Compound, Symmetry, Functional, Energy of mixing from SrPdSe2 and SrNiSe2 in the Cmcm structure [meV/atom]
Sr4NiPd3Se8, "C2/m, monoclinic", GGA-PBEsol, 2.460